Computed values

Compound & Space group & System & Theory & Polar phonon's effective energy [meV] & Longitudinal modulus, as AMSET was given it [GPa] \\
\hline
Ag15InAl16Se24S8 & P1 & temperature: 300, carriers: electrons, doping: 19 & r2SCAN & 26 & 73 \\